Calculated properties

crystal, space group, case, functional, remark, result, measured
AgPN₂, I4̄2d, -, r²SCAN, -, atomic volume 11.0 Å3/atom, -
GaAl₃N₃As, Cm, -, HSE, -, atomic volume 13.3 Å3/atom, -
Li₅Cu, P4/mmm, same cell size and shape as Ag₅Cu, LAK, -, density of states within about 0.2 eV of the Fermi energy 0.385 states/eV per atom, -
Ge₉C, R3m, same cell size and shape as Si₉C, GGA-PBEsol, -, frequency of the lowest Γ-point optical mode (negative values denote imaginary frequencies) 34.71 cm^-1, -
TaPdCu, P6̄m2, -, EAM (force field), without LO-TO splitting, highest phonon wavenumber at q = 0 (without LO–TO splitting) 206 cm^-1, -
Ge₂MoSiO₆, R3, -, r²SCAN, doubtful: it includes the strain energy of another functional's geometry, formation energy from the elements -1.85 eV per atom, -
TiCoSi, P4/nmm, at 10 GPa, GGA-PBEsol, without LO-TO splitting, highest phonon wavenumber at q = 0 (without LO–TO splitting) 462 cm^-1, -
CaMgSbCl, R3̄m, -, PET-OMAD-S+D3(BJ) (machine-learned potential), -, formation energy from the elements -1.41 eV per atom, -
Cd₂SeTe, R3̄m, -, DFT-LDA, -, density of states within about 0.2 eV of the Fermi energy 0.351 states/eV per atom; average v_F 5.078 10⁵ m/s, -
rock-salt magnesium selenide, Fm3̄m, +1.2% [001] uniaxial strain, GGA-PBEsol, -, "frequency of the lowest Γ-point optical mode (negative values denote imaginary frequencies) 166.0 cm^-1; mean high-frequency relative permittivity 6.640; n_avg (long-wavelength limit, mean over directions) 2.577; extraordinary minus ordinary refractive index 0.010", "unstrained MgSe (rock salt, Fm-3m): refractive index 2.44 (at 589 nm); unstrained MgSe (rock-salt, Fm-3m): electronic permittivity 5.95"
NbMoS₃Se, P3m1, -, GGA-PBEsol, doubtful: it includes the strain energy of another functional's geometry, formation energy from the elements -0.98 eV per atom, -
MgCdZn₃S₅, R3m, -2% [11̄00] uniaxial strain, GGA-PBEsol, -, "frequency of the lowest Γ-point optical mode (negative values denote imaginary frequencies) 34.45 cm^-1; mean high-frequency relative permittivity 5.726; n_avg (long-wavelength limit, mean over directions) 2.393", -
B₅N₃PAs, Imm2, shear strain of +1.5% between the [001] and [100] directions, r²SCAN, without LO-TO splitting, highest phonon wavenumber at q = 0 (without LO–TO splitting) 1040 cm^-1, -
marcasite iron disulfide, Pnnm, "(001) biaxial strain, ε = +0.75%", r²SCAN, -, strain energy E_s 1.599 meV atom⁻¹; average in-plane stress (tensile positive) 2.697 GPa, -
chalcopyrite copper gallium diselenide, -, under 0.5 GPa pressure, r²SCAN, -, elastic modulus C33 100.8 GPa; elastic modulus C44 44.37 GPa; Poisson's ratio ν_H in the Hill approximation 0.304; polycrystalline longitudinal sound velocity 4.558 km s⁻¹; shear sound speed (polycrystalline) 2.417 km s⁻¹; Debye temperature Θ_D from the average sound velocity 288.3 K, "CuGaSe2 (chalcopyrite, I-42d) at ambient pressure: Debye temperature 275 K"
Ba₂LaTaS₆, R3̄, -, GGA-PBEsol, -, atomic volume 26.2 Å3/atom, -
Al₄NP₂Bi, P4̄m2, same cell size and shape as Al₄NP₂Sb, r²SCAN, -, mean nearest-neighbor separation 2.263 Å; mean bond length between the Bi site and its 4 nearest neighbours 2.614 Å, -
Ca₂Zn₃Se₅, R3m, -, r²SCAN, without LO-TO splitting, highest phonon wavenumber at q = 0 (without LO–TO splitting) 281 cm^-1, -
MgCd2Zn2S5, Imm2, -0.5% biaxial strain in the (001) plane, PET-OMat-S (machine-learned potential), without LO-TO splitting, highest phonon wavenumber at q = 0 (without LO–TO splitting) 376 cm^-1, -
Hf2WNi, P4/mmm, on the lattice of Ti2WNi, HSE, -, computed energy gap 0.00 eV, -
MgBeAsH, P3m1, -, MN15-L, doubtful: the gap is so narrow that the bands may be inverted, electron band mass 0.34 m₀, -
rock-salt titanium carbide, Fm3̄m, -, r²SCAN, -, computed energy gap 0.00 eV, -
Ca₂SeTe, P6̄m2, -, HSE, -, computed energy gap 3.12 eV, -
CuGeAsSe, R3m, -, HSE, -, formation energy from the elements -0.23 eV per atom, -